* LaCI, neutral v_C center in a sheet, 24-atom cell, chemical potentials of the pure elements: PET-OMat-S (machine-learned potential) formation energy 1.27 eV
* CdZnS2 in P3m1, #156, neutral Zn_i center, 36-atom cell, chemical potentials of the pure elements: LDA (remark: doubtful: it includes the strain energy of another functional's geometry) formation energy 2.17 eV
* NaTh3 in Pm-3m, neutral Na vacancy, 32-atom cell, Na-rich: r2SCAN (remark: doubtful) formation energy 0.87 eV
* SiO2 in C2, #5, neutral v_Si center (site 2 of 3), supercell size: 24 atoms, chemical potential limit: O-rich: PBE formation energy 7.59 eV
* HfZr3O8 in I-42m, #121, neutral v_Zr center (site 2 of 2), 24-atom cell, chemical potentials of the pure elements: PBE (remark: doubtful: it includes the strain energy of another functional's geometry) formation energy 16.37 eV
* Ta3WMo2 in Amm2, #38, neutral Ta_Mo center (8-fold site), 24-atom cell, chemical potentials of the pure elements: PBEsol formation energy 0.18 eV
* ZrTi4N5 in I4/m, neutral Ti vacancy, 30-atom cell, from the pure elements: LDA (remark: doubtful: it includes the strain energy of another functional's geometry) formation energy 3.72 eV
* CdHgZn2S4 in P3m1, #156, neutral v_S center (next to 3 Hg and 1 Zn), (0001) biaxial strain ε = +2.4%, 32-atom cell, relative to the pure elements: PBEsol formation energy 1.73 eV
* HgBa2CuO4 in P4/mmm, #123, neutral v_O center (6-fold site), 32-atom cell, chemical potentials of the pure elements: SevenNet-l3i5 (machine-learned potential) formation energy 2.09 eV
* Hf2ZrS4Te2, neutral Te_Hf center in a sheet, 36-atom cell, chemical potentials of the pure elements: PBE+rVV10L (remark: doubtful: it includes the strain energy of another functional's geometry) formation energy 4.28 eV
* Ta2Nb4AsP5 in Cm, neutral P vacancy (site 2 of 5), 36-atom cell, from the pure elements: PET-OMat-S (machine-learned potential) formation energy 4.13 eV
* Ta4ZnSiC2 in P-6m2, #187, neutral Ta_i center, 32-atom cell, chemical potentials of the pure elements: PBEsol formation energy 0.64 eV
* ZrHfS2Se2 in P-3m1, #164, neutral H_i center, 24-atom cell, chemical potentials of the pure elements: PBEsol (remark: doubtful: it includes the strain energy of another functional's geometry) formation energy 0.53 eV
* Mg2ZnO3 in P-3m1, #164, neutral H_i center, 48-atom cell, chemical potentials of the pure elements: SevenNet-0 (machine-learned potential) formation energy 2.66 eV
* Sn2S3Se in P-1, neutral S interstitial, 24-atom cell, from the pure elements: LDA formation energy 1.26 eV
* HfPtSe4 in P-3m1, #164, neutral v_Hf center, 24-atom cell, chemical potentials of the pure elements: SevenNet-l3i5 (machine-learned potential) (remark: doubtful: it includes the strain energy of another functional's geometry) formation energy 6.29 eV
* BAs, neutral v_As center in a sheet, supercell size: 32 atoms, chemical potential limit: B-rich: r2SCAN formation energy 6.62 eV
* CuH in P63mc, neutral O interstitial, 48-atom cell, Cu-rich: vdW-DF2 (remark: doubtful: it includes the strain energy of another functional's geometry) formation energy 0.05 eV
* ZrRuNiSi2 in I-4m2, #119, neutral v_Ru center, 25-atom cell, chemical potentials of the pure elements: PBEsol (remark: doubtful: it includes the strain energy of another functional's geometry) formation energy 1.50 eV
* MoNbTe4 in P-6m2, #187, neutral v_Nb center, 24-atom cell, chemical potentials of the pure elements: PBEsol (remark: doubtful: it includes the strain energy of another functional's geometry) formation energy 2.78 eV
* MnPdAs in P31m, #157, neutral v_As center (next to 3 Mn and 6 Pd), 27-atom cell, chemical potentials of the pure elements: SCAN (remark: doubtful: it includes the strain energy of another functional's geometry) formation energy 0.72 eV
* Al3GaO6 in R3, #146, neutral Ga_Al center (site 2 of 3), 40-atom cell, chemical potentials of the pure elements: MACE-MPA-0 (machine-learned potential) formation energy 3.04 eV
* HfTaS3Se in P3m1, #156, neutral v_S center (site 1 of 3), 24-atom cell, chemical potentials of the pure elements: PET-OMat-S (machine-learned potential) (remark: doubtful: it includes the strain energy of another functional's geometry) formation energy 3.24 eV
* SnSi7C8 in Cm, #8, neutral v_Si center (site 5 of 7), 32-atom cell, chemical potentials of the pure elements: PET-OMAD-S+D3(BJ) (machine-learned potential) formation energy 7.63 eV
* Ag6InSn in P4/mmm, #123, neutral In_Sn center, 32-atom cell, chemical potentials of the pure elements: PBEsol formation energy -0.18 eV
* PtNiS2 in R3m, #160, neutral Ni_S center (next to 3 Ni), 28-atom cell, chemical potentials of the pure elements: rev-vdW-DF2 formation energy 2.17 eV
* TaCoSb in F-43m, #216, neutral v_Ta center, 24-atom cell, chemical potentials of the pure elements: PBE formation energy -2.86 eV
* ScAl2N3 in Immm, #71, neutral Sc_Al center, 30-atom cell, chemical potentials of the pure elements: LAK (remark: doubtful: it includes the strain energy of another functional's geometry) formation energy -0.91 eV
* GaAl5PAs5 in P3m1, #156, neutral v_Al center (site 5 of 5), 36-atom cell, chemical potentials of the pure elements: SevenNet-l3i5 (machine-learned potential) formation energy 0.83 eV
* HfSiSe in P4/nmm, neutral Se vacancy, under -1% of biaxial strain in the (001) plane, 24-atom cell, from the pure elements: LDA (remark: doubtful: it includes the strain energy of another functional's geometry) formation energy 3.91 eV
* rock-salt TiN in Fm-3m, neutral Ti vacancy, 32-atom cell, N-rich: r2SCAN formation energy -0.59 eV
* CdHgSSe in R3m, neutral Cd vacancy, 28-atom cell, from the pure elements: SevenNet-l3i5 (machine-learned potential) formation energy 2.53 eV